Relaxed structures from a DFT study of these cases:
- Zn on Ga's site with added H near the interface of Al2O3 on GaN(0001)
- Zn on Ga's site near the interface of Al2O3 on GaN(0001)

They can include metastable forms and reference structures, such as a clean host or a free molecule. Learned potentials proposed many of the starting structures, and made any amorphous part.

A periodic cell (Al52Ga74H4N75O79Zn, charge +1), relaxed in HSE06:
285
Lattice="11.4785 0 0 -0.4415 11.47 0 -0.3313 -0.3754 23.6772" pbc="T T T"
N 7.856 5.502 0.046
N 0.79 10.091 0.038
N 8.737 2.461 0.116
N 2.523 4.01 0.075
N 10.95 4.79 0.122
N 6.535 0.176 0.235
N 0.333 1.692 0.193
N 4.744 6.27 0.172
N 6.957 8.558 0.154
N 3.9 9.368 0.186
N 1.679 7.067 0.256
N 10.04 7.836 0.293
N 9.152 10.893 0.282
Ga 5.156 1.488 0.666
Ga 2.156 2.201 0.69
Ga 7.35 3.742 0.667
Ga 4.306 4.474 0.744
Ga 2.541 10.632 0.733
Ga 8.296 0.735 0.844
Ga 10.472 3.015 0.763
Ga 1.221 5.247 0.793
Ga 9.573 6.007 0.795
Ga 6.551 6.754 0.767
Ga 3.476 7.578 0.813
Ga 0.337 8.361 0.827
Ga 5.663 9.832 0.82
Ga 10.963 11.341 0.789
Ga 8.68 9.087 0.875
N 5.184 1.447 2.663
N 2.112 2.209 2.666
N 10.5 2.978 2.719
N 7.394 3.733 2.676
N 4.304 4.496 2.713
N 1.225 5.268 2.741
N 6.527 6.791 2.733
N 2.538 10.628 2.705
N 10.952 11.379 2.737
N 8.286 0.697 2.776
N 9.61 6.018 2.751
N 3.433 7.568 2.755
N 0.35 8.335 2.767
N 8.718 9.094 2.802
N 5.645 9.859 2.762
Ga 3.431 0.943 3.329
Ga 0.355 1.704 3.343
Ga 5.638 3.221 3.323
Ga 6.505 0.19 3.358
Ga 8.726 2.489 3.36
Ga 2.547 3.982 3.352
Ga 10.94 4.754 3.379
Ga 7.838 5.503 3.351
Ga 4.759 6.278 3.35
Ga 1.669 7.049 3.385
Ga 10.054 7.806 3.377
Ga 6.953 8.572 3.396
Ga 3.865 9.362 3.361
Ga 0.794 10.116 3.391
Ga 9.177 10.886 3.382
N 6.516 0.184 5.315
N 3.424 0.946 5.291
N 0.351 1.702 5.304
N 8.741 2.471 5.324
N 5.642 3.23 5.291
N 2.538 3.99 5.318
N 10.941 4.752 5.339
N 7.845 5.518 5.309
N 4.753 6.296 5.311
N 1.661 7.046 5.338
N 10.055 7.807 5.33
N 6.96 8.589 5.345
N 3.862 9.359 5.319
N 0.782 10.109 5.34
N 9.18 10.88 5.333
Ga 5.184 1.454 5.94
Ga 7.406 3.74 5.943
Ga 4.312 4.504 5.92
Ga 6.526 6.796 5.944
Ga 3.425 7.573 5.95
Ga 11.385 -0.073 5.973
Ga 8.289 0.683 5.95
Ga 2.104 2.207 5.965
Ga 10.51 2.965 5.97
Ga 1.221 5.266 5.986
Ga 9.606 6.026 5.961
Ga 0.332 8.324 5.991
Ga 8.741 9.092 5.963
Ga 5.628 9.874 5.952
Ga 2.542 10.644 5.972
N -0.103 -0.056 7.903
N 8.302 0.662 7.907
N 5.194 1.46 7.889
N 2.108 2.203 7.931
N 10.528 2.947 7.934
N 7.423 3.733 7.894
N 4.318 4.513 7.867
N 9.599 6.001 7.913
N 6.541 6.808 7.891
N 3.422 7.576 7.901
N 0.321 8.255 7.919
N 8.766 9.08 7.917
N 5.634 9.878 7.901
N 2.586 10.662 7.897
N 1.221 5.254 7.959
Ga 8.749 2.445 8.538
Ga 5.646 3.237 8.502
Ga 4.77 6.299 8.492
Ga 6.982 8.603 8.517
Ga 3.856 9.361 8.548
Ga 6.517 0.195 8.552
Ga 3.443 0.928 8.589
Ga 0.37 1.659 8.635
Ga 2.584 3.977 8.551
Ga 10.913 4.744 8.584
Ga 7.844 5.517 8.561
Ga 1.674 7.059 8.587
Ga 10.074 7.765 8.591
Zn 0.801 10.069 8.644
Ga 9.213 10.859 8.576
N 5.639 3.256 10.422
N 4.788 6.318 10.411
N 6.997 8.663 10.442
N 6.5 0.243 10.492
N 3.41 0.923 10.54
N 8.751 2.448 10.469
N 2.608 3.973 10.507
N 7.818 5.527 10.518
N 10.076 7.738 10.541
N 3.86 9.373 10.479
N 9.239 10.874 10.517
N 0.359 1.627 10.626
N 10.881 4.736 10.551
N 1.704 7.021 10.56
N 0.827 9.988 10.647
Ga 1.225 5.211 11.015
Ga 7.398 3.714 11.054
Ga 4.384 4.554 11.08
Ga 6.518 6.868 11.078
Ga 3.493 7.586 11.093
Ga 8.784 9.103 11.099
Ga 5.639 9.923 11.066
Ga 8.293 0.669 11.166
Ga 5.159 1.523 11.166
Ga 2.134 2.212 11.221
Ga 10.48 2.923 11.152
Ga 2.54 10.614 11.235
Ga 9.536 6.014 11.286
Ga 0.342 8.232 11.281
Ga -0.496 11.263 11.315
H 8.343 0.606 12.704
O 1.092 5.035 12.84
O 6.605 7.396 12.832
O 4.816 1.937 12.926
O 7.321 3.365 12.868
O 4.772 4.775 12.919
O 3.901 7.506 12.884
O 9.093 8.963 12.92
O 5.342 9.994 12.875
O 1.84 2.467 13.052
O 10.392 3.006 13.078
O 9.041 6.133 13.137
O -0.245 10.728 13.113
O 2.572 10.846 13.114
O 0.23 7.847 13.179
Al 5.602 3.3 13.749
Al 8.161 7.677 13.675
Al 0.501 3.599 13.8
Al 5.314 8.381 13.813
Al 8.719 2.905 13.895
Al 4.042 6.073 13.919
Al 4.181 10.886 13.946
Al 0.841 6.377 13.958
Al 10.581 9.209 14.087
Al 1.14 11.146 14.334
Al 2.823 2.408 14.553
O 8.653 1.327 14.743
O -0.288 5.226 14.83
O 2.442 6.196 14.755
Al 9.339 5.738 14.925
O 6.978 8.624 14.851
O 5.526 0.479 15.01
O 4.121 3.584 15.002
O 4.272 9.419 14.977
O 5.099 6.865 15.054
O 9.64 7.627 15.104
O 0.418 0.786 15.194
O 3.032 0.756 15.237
O 6.662 2.979 15.219
O 8.973 4.022 15.184
O 0.708 9.624 15.239
O 9.447 10.252 15.219
Al 10.145 0.509 15.376
O 1.344 3.151 15.364
Al 7.022 1.172 15.588
O 7.532 5.947 15.664
Al 7.968 9.643 15.942
Al 6.509 7.327 16.129
Al 7.46 4.226 16.292
Al 4.497 0.846 16.503
Al 2.432 6.498 16.504
O 7.256 11.097 16.55
Al -0.15 5.077 16.636
Al 0.619 1.985 16.65
Al 4.341 3.959 16.733
Al 4.077 9.163 16.666
O 10.319 1.469 16.836
O 2.595 8.221 16.841
O 0.748 6.527 16.858
Al 0.972 9.076 16.892
O 9.736 5.827 16.96
Al 9.613 7.609 17.03
O 7.968 8.279 17.083
O 6.148 1.439 17.199
O 3.812 2.368 17.292
O 5.918 4.52 17.369
O 3.223 5.215 17.413
O 5.329 8.054 17.352
O 10.76 8.9 17.44
O 0.009 3.575 17.518
O 3.977 10.757 17.462
O 8.502 3.828 17.775
Al 9.543 2.461 18.034
Al 7.141 0.363 18.071
O 1.5 1.407 18.136
O 1.544 9.85 18.473
Al 9.059 5.36 18.703
O 8.488 1.181 18.755
Al 3.291 2.325 18.979
O 9.69 7.213 19.001
Al 5.065 7.684 19.068
Al 10.272 9.318 19.118
Al 1.527 -0.021 19.207
Al 5.885 4.643 19.197
O 5.903 10.796 19.249
O -0.637 11.031 19.311
Al 0.305 3.471 19.387
O 2.132 3.683 19.368
Al 2.922 5.327 19.377
O 4.642 6.016 19.42
O 3.738 8.816 19.428
O 8.681 10.123 19.375
Al 4.086 10.655 19.36
O 10.549 2.206 19.502
O 10.699 4.96 19.463
O 1.66 6.648 19.451
O 3.387 0.604 19.603
Al 9.854 0.508 19.685
O 4.803 3.28 19.676
O 7.528 5.205 19.709
Al 1.932 8.45 19.652
Al -0.207 6.67 19.821
O 6.486 8.105 19.947
Al 7.107 9.694 19.874
O 0.102 8.506 20.084
O 1.576 -0.282 21.137
O 0.529 3.624 21.315
O 3.039 5.146 21.305
O 3.971 10.624 21.325
O 9.312 0.636 21.416
O 6.725 2.101 21.356
O 5.798 4.779 21.54
O 2.03 8.65 21.471
O 3.401 2.288 21.551
Al 5.233 2.95 21.552
O 8.954 3.862 21.591
Al 7.595 5.133 21.648
O 10.775 6.323 21.562
O 7.235 9.76 21.643
Al 3.159 0.458 21.669
O 8.012 6.923 21.732
O 4.822 7.646 21.75
O 10.024 9.265 21.751
Al 0.47 9.594 21.763
Al 8.339 2.14 21.903
Al 2.231 3.648 21.854
Al 10.601 4.524 21.91
Al 6.624 8.072 21.889
Al 4.472 5.901 21.984
Al 3.655 9.006 22.004
Al 9.62 7.529 22.142
Al 8.76 10.48 22.137
H 6.24 -0.232 22.893
H -0.022 1.297 22.851
H 1.345 6.72 22.915
N 3.089 0.516 23.651
N 5.255 2.87 23.658

A periodic cell (Al52Ga74H4N75O79Zn, net moment 1 μB), relaxed in HSE06:
285
Lattice="11.4785 0 0 -0.4415 11.47 0 -0.3313 -0.3754 23.6772" pbc="T T T"
N 7.86 5.5 0.042
N 0.793 10.09 0.035
N 8.741 2.459 0.114
N 2.526 4.008 0.075
N 10.954 4.788 0.121
N 6.539 0.175 0.233
N 0.336 1.69 0.192
N 4.747 6.269 0.169
N 6.96 8.557 0.151
N 3.904 9.367 0.185
N 1.683 7.065 0.252
N 10.044 7.834 0.289
N 9.154 10.891 0.28
Ga 5.16 1.486 0.671
Ga 2.159 2.199 0.696
Ga 7.354 3.741 0.672
Ga 4.31 4.473 0.749
Ga 2.545 10.63 0.738
Ga 8.3 0.733 0.848
Ga 10.475 3.013 0.767
Ga 1.224 5.245 0.797
Ga 9.577 6.005 0.798
Ga 6.554 6.753 0.77
Ga 3.48 7.576 0.816
Ga 0.341 8.359 0.829
Ga 5.667 9.831 0.824
Ga 10.965 11.34 0.793
Ga 8.683 9.085 0.878
N 5.188 1.447 2.661
N 2.115 2.208 2.665
N 10.503 2.977 2.719
N 7.397 3.732 2.673
N 4.307 4.495 2.711
N 1.228 5.266 2.74
N 9.612 6.017 2.748
N 6.53 6.79 2.73
N 2.542 10.627 2.702
N 10.955 11.378 2.736
N 8.288 0.695 2.775
N 3.437 7.567 2.752
N 0.353 8.333 2.763
N 8.721 9.092 2.8
N 5.649 9.859 2.76
Ga 3.434 0.942 3.335
Ga 0.357 1.704 3.347
Ga 5.641 3.22 3.329
Ga 6.508 0.189 3.364
Ga 8.728 2.488 3.366
Ga 2.549 3.981 3.358
Ga 10.943 4.754 3.384
Ga 7.841 5.502 3.357
Ga 4.762 6.278 3.356
Ga 1.673 7.047 3.389
Ga 10.057 7.805 3.384
Ga 6.956 8.571 3.402
Ga 3.868 9.361 3.366
Ga 0.798 10.113 3.393
Ga 9.178 10.884 3.386
N 6.52 0.183 5.316
N 3.428 0.946 5.29
N 0.355 1.7 5.304
N 8.744 2.47 5.324
N 5.645 3.228 5.291
N 2.542 3.988 5.317
N 10.944 4.75 5.339
N 7.848 5.517 5.309
N 4.758 6.294 5.31
N 1.665 7.044 5.334
N 10.057 7.806 5.329
N 6.965 8.589 5.345
N 3.866 9.358 5.316
N 0.786 10.106 5.337
N 9.183 10.878 5.334
Ga 5.188 1.451 5.945
Ga 7.409 3.738 5.947
Ga 4.317 4.503 5.924
Ga 6.53 6.795 5.947
Ga -0.084 -0.081 5.955
Ga 8.293 0.679 5.954
Ga 2.11 2.205 5.969
Ga 10.514 2.963 5.972
Ga 1.227 5.265 5.987
Ga 9.611 6.024 5.964
Ga 3.429 7.571 5.95
Ga 0.339 8.318 5.99
Ga 8.746 9.088 5.968
Ga 5.631 9.87 5.955
Ga 2.548 10.639 5.97
N 11.355 -0.03 7.897
N 8.306 0.663 7.91
N 5.192 1.461 7.892
N 2.11 2.207 7.933
N 10.527 2.945 7.936
N 7.421 3.734 7.897
N 4.318 4.516 7.869
N 9.599 6.004 7.914
N 6.54 6.81 7.893
N 3.421 7.579 7.901
N 0.317 8.262 7.914
N 8.762 9.08 7.92
N 5.632 9.88 7.904
N 2.575 10.669 7.892
N 1.221 5.255 7.959
Ga 8.745 2.449 8.537
Ga 5.642 3.24 8.502
Ga 2.58 3.984 8.547
Ga 4.766 6.305 8.489
Ga 6.976 8.609 8.515
Ga 3.852 9.37 8.542
Ga 6.513 0.199 8.552
Ga 3.437 0.934 8.586
Ga 0.378 1.683 8.644
Ga 10.91 4.75 8.579
Ga 7.841 5.522 8.557
Ga 1.667 7.062 8.577
Ga 10.071 7.773 8.585
Ga 9.194 10.852 8.587
Zn 0.832 10.037 8.66
N 5.636 3.259 10.426
N 4.784 6.323 10.412
N 6.994 8.667 10.445
N 6.496 0.247 10.496
N 3.405 0.928 10.543
N 8.746 2.455 10.471
N 2.604 3.978 10.508
N 7.815 5.531 10.519
N 10.072 7.746 10.541
N 3.854 9.38 10.48
N 9.229 10.881 10.525
N 0.355 1.636 10.631
N 10.879 4.741 10.551
N 1.699 7.028 10.561
N 0.812 10.007 10.655
Ga 1.225 5.218 11.007
Ga 10.479 2.927 11.144
Ga 7.396 3.718 11.05
Ga 4.382 4.559 11.072
Ga 6.516 6.871 11.069
Ga 3.489 7.59 11.083
Ga 8.782 9.104 11.093
Ga 5.635 9.922 11.056
Ga 8.29 0.671 11.164
Ga 5.156 1.523 11.162
Ga 2.133 2.216 11.215
Ga 2.534 10.616 11.225
Ga 9.535 6.019 11.273
Ga 0.342 8.24 11.267
Ga -0.495 11.262 11.312
H 8.332 0.636 12.703
O 1.089 5.037 12.838
O 6.599 7.392 12.831
O 4.819 1.934 12.932
O 7.319 3.374 12.873
O 4.762 4.774 12.921
O 3.894 7.508 12.882
O 9.086 8.969 12.923
O 5.343 9.991 12.873
O 1.839 2.47 13.055
O 10.392 3.007 13.08
O 9.038 6.137 13.135
O -0.259 10.739 13.129
O 2.569 10.854 13.118
O 0.224 7.857 13.181
Al 5.601 3.303 13.743
Al 8.156 7.679 13.665
Al 0.501 3.599 13.792
Al 5.308 8.378 13.803
Al 8.721 2.903 13.887
Al 4.033 6.074 13.914
Al 0.834 6.382 13.946
Al 4.182 10.883 13.936
Al 10.578 9.218 14.074
Al 1.134 11.151 14.326
Al 2.82 2.413 14.553
O 8.65 1.33 14.75
O -0.295 5.236 14.828
O 2.432 6.201 14.756
Al 9.334 5.739 14.915
O 6.974 8.62 14.852
O 5.52 0.472 15.013
O 4.117 3.586 15.007
O 4.267 9.416 14.973
O 5.091 6.862 15.055
O 9.635 7.624 15.108
O 0.417 0.793 15.196
O 6.653 2.978 15.223
O 8.97 4.021 15.183
O 0.712 9.635 15.245
O 9.446 10.249 15.227
O 3.024 0.769 15.251
Al 10.145 0.506 15.37
O 1.337 3.16 15.367
Al 7.016 1.172 15.585
O 7.527 5.942 15.668
Al 7.965 9.639 15.94
Al 6.504 7.324 16.122
Al 7.46 4.222 16.291
Al 4.489 0.845 16.501
Al 2.424 6.492 16.505
O 7.249 11.091 16.548
Al 0.616 1.979 16.647
Al -0.159 5.065 16.63
Al 4.344 3.958 16.734
Al 4.071 9.158 16.661
O 10.317 1.452 16.841
O 2.586 8.218 16.844
O 0.749 6.496 16.888
Al 0.974 9.094 16.894
O 9.732 5.824 16.965
Al 9.614 7.607 17.023
O 7.967 8.277 17.085
O 6.144 1.435 17.2
O 3.814 2.37 17.301
O 5.326 8.052 17.35
O 5.92 4.516 17.375
O 3.23 5.217 17.415
O 10.767 8.893 17.442
O -0.012 3.561 17.517
O 3.973 10.752 17.459
O 8.502 3.822 17.776
Al 9.55 2.458 18.031
Al 7.141 0.36 18.068
O 1.492 1.405 18.138
O 1.548 9.855 18.477
Al 9.061 5.358 18.701
O 8.487 1.179 18.753
Al 3.301 2.328 18.989
O 9.693 7.216 19.005
Al 5.066 7.682 19.065
Al 10.269 9.307 19.12
Al 1.525 -0.019 19.211
Al 5.89 4.642 19.202
O 5.902 10.794 19.247
O -0.638 11.023 19.315
Al 0.305 3.466 19.386
O 2.132 3.683 19.36
Al 2.925 5.325 19.375
O 4.645 6.015 19.421
O 3.739 8.814 19.424
O 8.679 10.12 19.367
Al 4.083 10.653 19.355
O 10.548 2.2 19.506
O 10.702 4.958 19.46
O 1.667 6.646 19.459
O 3.388 0.604 19.601
Al 9.852 0.502 19.681
O 4.807 3.28 19.682
O 7.533 5.204 19.71
Al 1.935 8.449 19.653
Al -0.203 6.666 19.817
O 6.487 8.102 19.943
Al 7.107 9.692 19.871
O 0.107 8.502 20.084
O 1.577 -0.28 21.138
O 0.533 3.623 21.312
O 3.044 5.14 21.303
O 3.971 10.623 21.321
O 9.311 0.631 21.413
O 6.73 2.101 21.353
O 3.4 2.286 21.546
O 5.803 4.78 21.537
O 2.033 8.654 21.47
Al 5.238 2.95 21.562
O 8.959 3.86 21.589
O 10.778 6.32 21.559
O 7.236 9.759 21.639
Al 3.161 0.457 21.674
Al 7.599 5.132 21.654
O 8.015 6.923 21.728
O 4.824 7.645 21.746
O 10.024 9.263 21.744
Al 0.472 9.594 21.765
Al 8.343 2.138 21.905
Al 2.233 3.647 21.86
Al 10.605 4.521 21.913
Al 6.626 8.07 21.89
Al 4.475 5.899 21.985
Al 3.658 9.006 22.007
Al 9.624 7.527 22.141
Al 8.76 10.477 22.138
H 6.244 -0.232 22.891
H -0.018 1.296 22.85
H 1.348 6.716 22.912
N 3.092 0.515 23.649
N 5.257 2.869 23.653

A periodic cell (Al52Ga74H5N75O79Zn), relaxed in r2SCAN:
286
Lattice="11.4785 0 0 -0.4415 11.47 0 -0.3313 -0.3754 23.6772" pbc="T T T"
N 7.86 5.502 0.034
N 0.792 10.092 0.031
N 8.736 2.463 0.099
N 2.525 4.011 0.073
N 10.952 4.793 0.114
N 6.96 8.557 0.145
N 6.534 0.176 0.221
N 0.334 1.693 0.181
N 4.747 6.269 0.164
N 1.683 7.067 0.246
N 3.903 9.369 0.186
N 10.046 7.837 0.286
N 9.152 10.893 0.28
Ga 5.157 1.488 0.667
Ga 2.159 2.199 0.689
Ga 7.352 3.743 0.668
Ga 4.31 4.473 0.747
Ga 2.543 10.631 0.74
Ga 8.294 0.739 0.835
Ga 10.47 3.017 0.754
Ga 1.222 5.248 0.794
Ga 9.575 6.009 0.797
Ga 6.554 6.753 0.768
Ga 3.481 7.576 0.814
Ga 0.342 8.362 0.829
Ga 5.668 9.832 0.821
Ga 10.965 11.342 0.789
Ga 8.681 9.084 0.875
N 5.181 1.448 2.655
N 2.115 2.209 2.656
N 10.495 2.986 2.703
N 7.393 3.736 2.667
N 4.307 4.495 2.708
N 1.227 5.268 2.736
N 9.611 6.023 2.745
N 6.529 6.791 2.726
N 3.437 7.566 2.749
N 2.538 10.626 2.704
N 10.95 11.383 2.734
N 8.277 0.703 2.76
N 0.355 8.336 2.763
N 8.72 9.09 2.794
N 5.648 9.859 2.756
Ga 3.429 0.94 3.336
Ga 0.353 1.719 3.325
Ga 5.638 3.219 3.328
Ga 6.501 0.192 3.359
Ga 8.724 2.492 3.358
Ga 2.549 3.981 3.353
Ga 10.94 4.759 3.378
Ga 7.84 5.504 3.355
Ga 4.762 6.276 3.354
Ga 1.674 7.048 3.39
Ga 10.059 7.809 3.385
Ga 6.955 8.571 3.399
Ga 3.868 9.36 3.367
Ga 0.795 10.117 3.399
Ga 9.161 10.888 3.364
N 6.507 0.185 5.308
N 3.418 0.936 5.293
N 0.346 1.729 5.276
N 8.739 2.474 5.316
N 5.643 3.223 5.288
N 2.543 3.983 5.312
N 10.942 4.761 5.332
N 7.852 5.518 5.307
N 4.762 6.288 5.308
N 1.668 7.044 5.334
N 10.065 7.814 5.332
N 6.969 8.586 5.34
N 3.866 9.354 5.316
N 9.152 10.884 5.306
N 0.769 10.121 5.351
Ga 11.352 -0.043 5.871
Ga 8.273 0.688 5.949
Ga 5.177 1.448 5.948
Ga 7.405 3.741 5.946
Ga 4.317 4.498 5.922
Ga 6.533 6.794 5.946
Ga 3.435 7.565 5.949
Ga 5.636 9.869 5.949
Ga 2.104 2.2 5.963
Ga 10.504 2.98 5.967
Ga 1.228 5.259 5.978
Ga 9.612 6.034 5.966
Ga 0.348 8.323 5.998
Ga 8.749 9.094 5.962
Ga 2.543 10.628 5.982
N 11.236 0.08 7.821
N 8.273 0.68 7.903
N 5.173 1.454 7.895
N 2.102 2.18 7.929
N 10.508 2.976 7.931
N 7.415 3.74 7.896
N 4.32 4.504 7.867
N 9.604 6.023 7.916
N 6.551 6.808 7.891
N 3.441 7.561 7.902
N 0.355 8.22 7.924
N 8.788 9.089 7.916
N 5.676 9.874 7.897
N 2.616 10.627 7.906
N 1.228 5.214 7.951
H 0.025 10.858 8.03
Ga 8.735 2.456 8.536
Ga 5.641 3.229 8.501
Ga 2.588 3.953 8.543
Ga 4.782 6.29 8.488
Ga 7.005 8.603 8.511
Ga 3.927 9.353 8.531
Ga 6.504 0.207 8.55
Ga 3.426 0.908 8.594
Ga 0.35 1.736 8.634
Ga 10.902 4.759 8.578
Ga 7.849 5.522 8.556
Ga 1.694 6.989 8.566
Ga 10.091 7.785 8.594
Ga 9.137 10.879 8.576
Zn 1.186 9.707 8.857
N 5.643 3.247 10.427
N 4.797 6.311 10.411
N 7.013 8.656 10.444
N 6.501 0.241 10.499
N 8.748 2.444 10.475
N 2.612 3.958 10.508
N 7.826 5.523 10.519
N 3.874 9.366 10.483
N 9.239 10.879 10.514
N 3.41 0.911 10.554
N 0.357 1.627 10.62
N 10.886 4.734 10.555
N 1.711 7.008 10.565
N 10.088 7.741 10.552
N 0.843 9.978 10.73
Ga 7.401 3.712 11.05
Ga 1.236 5.198 11.01
Ga 10.481 2.919 11.143
Ga 4.389 4.548 11.068
Ga 6.527 6.861 11.07
Ga 3.503 7.575 11.085
Ga 8.797 9.101 11.093
Ga 5.657 9.912 11.057
Ga 8.294 0.661 11.174
Ga 5.161 1.515 11.168
Ga 2.137 2.2 11.217
Ga 9.544 6.01 11.277
Ga 0.351 8.204 11.309
Ga 2.574 10.607 11.268
Ga -0.486 11.253 11.306
H 8.332 0.595 12.706
O 1.104 5.025 12.843
O 6.606 7.381 12.834
O 4.816 1.935 12.94
O 7.325 3.37 12.875
O 4.778 4.774 12.912
O 3.896 7.5 12.889
O 9.094 8.972 12.926
O 5.364 9.983 12.876
O 1.836 2.45 13.058
O 10.395 2.998 13.08
O 9.045 6.129 13.137
O -0.257 10.745 13.13
O 2.59 10.854 13.144
O 0.23 7.848 13.206
Al 5.608 3.309 13.741
Al 8.163 7.677 13.666
Al 0.502 3.59 13.795
Al 5.317 8.365 13.806
Al 8.729 2.901 13.888
Al 4.034 6.058 13.92
Al 4.21 10.872 13.941
Al 0.843 6.368 13.956
Al 10.581 9.224 14.085
Al 1.141 11.168 14.332
Al 2.828 2.421 14.553
O 8.644 1.328 14.751
O -0.294 5.228 14.83
O 2.437 6.194 14.766
Al 9.34 5.732 14.918
O 6.977 8.615 14.856
O 5.519 0.476 15.02
O 4.116 3.61 14.999
O 4.28 9.407 14.977
O 5.096 6.845 15.06
O 9.643 7.623 15.109
O 0.41 0.805 15.19
O 6.646 2.981 15.229
O 8.977 4.012 15.19
O 0.717 9.649 15.247
O 9.442 10.248 15.235
O 3.013 0.783 15.268
Al 10.14 0.508 15.373
O 1.345 3.169 15.371
Al 7.014 1.177 15.595
O 7.535 5.938 15.661
Al 7.957 9.641 15.952
Al 6.507 7.315 16.13
Al 7.46 4.221 16.294
Al 4.481 0.852 16.507
Al 2.425 6.499 16.511
Al 0.616 1.981 16.646
Al -0.155 5.061 16.632
O 7.24 11.094 16.56
Al 4.344 3.973 16.73
Al 4.076 9.161 16.666
O 10.311 1.447 16.849
O 2.588 8.225 16.846
O 0.748 6.497 16.893
Al 0.98 9.114 16.898
O 9.735 5.825 16.968
Al 9.622 7.611 17.021
O 7.97 8.272 17.091
O 6.138 1.447 17.21
O 3.81 2.385 17.294
O 5.921 4.532 17.373
O 3.23 5.224 17.42
O 5.328 8.052 17.351
O 10.772 8.901 17.439
O -0.016 3.557 17.519
O 3.973 10.757 17.459
O 8.497 3.824 17.78
Al 9.547 2.461 18.036
Al 7.135 0.372 18.081
O 1.496 1.404 18.131
O 1.557 9.865 18.48
Al 9.059 5.365 18.7
O 8.481 1.19 18.766
Al 3.301 2.332 18.983
O 9.696 7.228 19.008
Al 5.069 7.68 19.066
Al 10.264 9.304 19.119
Al 1.524 -0.014 19.212
Al 5.891 4.645 19.202
O 5.898 10.797 19.253
O -0.637 11.022 19.31
Al 0.305 3.468 19.39
O 2.13 3.686 19.354
Al 2.924 5.328 19.375
O 4.645 6.016 19.427
O 3.744 8.815 19.422
O 8.674 10.125 19.35
Al 4.084 10.657 19.359
O 10.552 2.2 19.51
O 10.702 4.962 19.461
O 1.67 6.649 19.457
O 3.392 0.61 19.6
Al 9.854 0.501 19.679
O 4.807 3.279 19.675
O 7.532 5.217 19.707
Al 1.94 8.452 19.653
Al -0.197 6.672 19.818
O 6.497 8.097 19.937
Al 7.107 9.691 19.864
O 0.113 8.509 20.081
O 1.575 -0.274 21.137
O 6.726 2.088 21.337
O 0.531 3.621 21.312
O 3.039 5.144 21.302
O 3.973 10.625 21.323
O 9.317 0.631 21.411
O 3.398 2.291 21.545
O 5.803 4.777 21.531
O 2.037 8.655 21.472
Al 5.237 2.945 21.555
O 8.957 3.862 21.576
Al 7.6 5.137 21.65
O 10.787 6.326 21.559
O 7.235 9.763 21.634
Al 3.162 0.462 21.674
O 8.02 6.926 21.724
O 4.826 7.647 21.741
O 10.02 9.268 21.735
Al 0.471 9.596 21.762
Al 8.343 2.137 21.889
Al 2.231 3.649 21.863
Al 10.604 4.525 21.908
Al 6.628 8.072 21.886
Al 4.474 5.901 21.98
Al 3.662 9.008 22.011
Al 9.628 7.531 22.138
Al 8.758 10.481 22.14
H -0.019 1.295 22.837
H 6.235 -0.23 22.876
H 1.349 6.719 22.903
N 3.09 0.514 23.645
N 5.257 2.87 23.643
